At the DFT-PBEsol level, MoAs in P63/mmc shows a DOS within ~0.2 eV of EF of 0.511 states/eV per atom.
According to DFT-PBEsol, Heusler Cu2NiSn has a DOS within ~0.2 eV of EF of 0.420 states/eV per atom and an average Fermi velocity of 7.613 10⁵ m/s.
According to DFT (LDA), WMo4 in Fmmm, #69 has a DOS within ~0.2 eV of EF of 0.610 states/eV per atom.
At the DFT-PBEsol level, CrZrCN in R3m, #160 (remark: not the ground state) shows a DOS within ~0.2 eV of EF of 0.579 states/eV per atom, an average Fermi velocity of 3.005 10⁵ m/s, a spin polarization P close to the Fermi level of 50.72 % and a maximum local spin moment of 2.154 Bohr magnetons.